DFT results

formula; space group; theory; electronic density of states at the Fermi level N(EF) [per eV per atom]
Hf2TiNi2Pd2As4; Pm, monoclinic; r2SCAN; 0.14